DFT results

BiPaCl8 (space group Pnma) | HSE06 | calculated band-gap energy: 3.62 eV
intermetallic Cu8Bi (space group P-3, no. 147) | r2SCAN | magnetization M: 0.00 μB/atom
Ca5Fe6O14 (space group Cm) | r2SCAN | magnetization allowing for noncollinear spins: 0.00 T | net magnetization per magnetic atom after relaxation of the spin directions: 0.00 μ_B
intermetallic Zr2IrSn (space group P-1, no. 2) | r2SCAN | E_f: -0.79 eV/atom
Li3YCo2Zr2N6 (space group Cm), (10-1) surface | r2SCAN (remark: may be polar) | γ_surf: 0.90 J m⁻²
CoCu2GeAs3 (space group C2/m) | r2SCAN+rVV10 | volume per atom: 15.7 Å^3/atom
Ca4Y4Mn2Fe2GaZr3O24 (space group Cc, no. 9) | r2SCAN | largest local moment: 3.89 μ_B | volume magnetization μ_0M: 0.00 T | energy by which FM order is favored over the best competing order: -32 meV per magnetic atom
TaNbW2S8 (space group Pmm2) | r2SCAN+D4 | calculated band-gap energy: 0.00 eV
GaCl2F (space group Immm) | r2SCAN+rVV10 | magnetization M: 0.00 μB/atom
intermetallic La3Ru (space group Pnma, no. 62) | r2SCAN+DMFT at 600 K with a fixed double counting, paramagnetic | E_g (DMFT, paramagnetic): 0.0 eV | m*/m_band (DMFT): 1.02 | Sommerfeld parameter γ per f.u. in dynamical mean-field theory (DMFT): 10.7 mJ/(mol K²) | largest equal-time local moment ⟨m_z²⟩^(1/2) from dynamical mean-field theory (DMFT): 1.47 μ_B | max. long-lived local moment m_z (DMFT, PM phase): 0.06 μ_B
Cu2Hg2SiSe5 (space group C2, no. 5) | r2SCAN+rVV10 | volume per atom: 23.4 Å^3/atom
inverse perovskite rubidium auride oxide | HSE06 | K_HSE06: 17 GPa | modulus of rigidity from HSE06: 10 GPa | elastic modulus E at the HSE06 level: 26 GPa
ReBr2Cl2 (space group Cmmm) | r2SCAN+rVV10 | volume per atom: 25.1 Å^3/atom
scandium germanide (ScGe3) (space group Cmmm, no. 65) | r2SCAN | density ρ: 5.90 g/cm3 | atomisation energy per atom: 4.30 eV/atom | density of states at the Fermi level: 0.33 per eV per atom
Al2SiTe (space group I-42d, no. 122) | r2SCAN+rVV10 | bulk modulus K: 60 GPa
ZnGaSi2P4 (space group P21/m, no. 11) | r2SCAN+rVV10 | density ρ: 3.35 g/cm3 | formation energy with respect to competing phases: 78 meV atom⁻¹ | atomisation energy per atom: 3.86 eV/atom | density of states at the Fermi level: 0.05 per eV per atom
indium tantalum oxide (In2TaO5) (space group P-1, no. 2) | r2SCAN | calculated band-gap energy: 2.42 eV
iridium germanide (IrGe) (space group Pnma, no. 62), (0 0 1) face | r2SCAN | γ_surf: 1.61 J m⁻²
La2O3 (lanthana) (space group R-3c, no. 167) | r2SCAN | modulus of elasticity in shear: 42 GPa | tensile modulus: 110 GPa
YTiN (space group P63/mmc) | r2SCAN | density ρ: 5.18 g/cm3 | formation energy with respect to competing phases: 280 meV atom⁻¹ | atomisation energy per atom: 5.63 eV/atom | density of states at the Fermi level: 0.65 per eV per atom
barium molybdenum arsenide (Ba3Mo2As4) (space group Cm, no. 8) | r2SCAN | magnetization M: 0.00 μB/atom
BNO4 (space group P21/c), (100) surface | r2SCAN+rVV10 | ionization potential: 7.60 eV
K2SiC23N(PF6)F6 (space group P1, no. 1) | r2SCAN+rVV10 | volume per atom: 11.7 Å^3/atom
cobalt aluminum silicide (Co5AlSi2) (space group P4/mmm, no. 123) | PBEsol (remark: the magnetic order is undecided) | largest local moment: 1.81 μ_B | volume magnetization μ_0M: 0.42 T | absolute spin polarisation at the Fermi level: 25 % | energy by which FM order is favored over the best competing order: 1 meV per magnetic atom